First-principles data

## In-Zn-O in the amorphous phase (In:Zn at. ratio 1:3), H atom (neighbours Zn at 1.89 Å (which has 5 O), Zn at 2.18 Å (4 O); nearest O at 2.19 and 2.48 Å) with the most spin in its sphere at interstitial H (charge 0; as H on metal; nearest metals Zn at 1.9 Å, Zn at 2.2 Å, Zn at 2.7 Å, Zn at 2.7 Å and Zn at 2.9 Å)
DFT (r2SCAN) results
remark: a learned potential made the glass; this form is never the stable one in HSE06
integrated s spin density within the atom's PAW sphere: 0.278 electrons

## parallel bilayer of BN in Ab Ab stacking, registry given bottom first, anions in caps
HSE06-D3(BJ) on r²SCAN+rVV10 geometries results
remark: not checked against measurements; sensitive to the layer spacing, which this method didn't relax
energy relative to Ab Bc stacking: 22.11 meV per unit cell